- YRuIn5 [P4/mmm]: GGA-PBEsol enthalpy of formation -0.33 eV atom⁻¹
- orthorhombic PdAu5Ag4 [Cmmm]: PET-OMat-S (machine-learned potential) enthalpy of formation -0.08 eV atom⁻¹
- SnWMoS6 [P3m1]: r²SCAN+rVV10 enthalpy of formation -0.58 eV atom⁻¹
- Ru4NiAl5 [C2/m]: SevenNet-l3i5 (machine-learned potential) enthalpy of formation -0.72 eV atom⁻¹
- cubic MgTaCu4 [F-43m]: RPA@r²SCAN enthalpy of formation 0.13 eV atom⁻¹
- tetragonal RuCu4Ag4 [I4/mmm]: r²SCAN enthalpy of formation 0.30 eV atom⁻¹
- hexagonal WCo3 [P-6m2]: PET-OMat-S (machine-learned potential) enthalpy of formation 0.21 eV atom⁻¹
- orthorhombic NaAcPb2S4 [Cmme]: BEEF-vdW (remark: doubtful: it includes the strain energy of another functional's geometry) enthalpy of formation -1.27 eV atom⁻¹